DFT results

[PET-MAD corrected by r2SCAN, by classical dynamics] LiCaN (Pnma), element: Li, temperature: 600, vacancies: 2: log ionic conductivity of Li (or its upper limit) at 600 K with 2% of its sites empty = 0.04 log₁₀ of S/cm, activation energy of Li's diffusion with 2% of its sites empty, in dynamics under a potential corrected by DFT = 0.03 eV